Computed values

When Sc segregated at the fcc Ir Σ5 (210)[001] symmetric tilt GB (substitutional solute on the Ir site, 6.05 atoms nm⁻²) is calculated with r²SCAN, the d_min(Sc-Ir) is 2.83 Å, the Bader charge of the Sc solute is 1.70 e and the normal expansion relative to the clean grain boundary is 0.26 Å.